DFT results

With DD-PBE0, we obtain for a substitutional nitrogen impurity (N_O) in amorphous InGaZnO$_4$ prepared by melt quenching at 3 K/ps (at an O site originally bonded to Zn at 1.97 Å, In at 2.10 Å, In at 2.27 Å, In at 2.45 Å, Fermi level at the conduction band minimum, against ½N2 and ½O2) (remark: a learned potential made the glass; not checked against measurements, and a related check on crystals missed; one site in one model) a formation energy in charge state +1 of 5.96 eV and a formation energy in charge state -1 of 3.50 eV.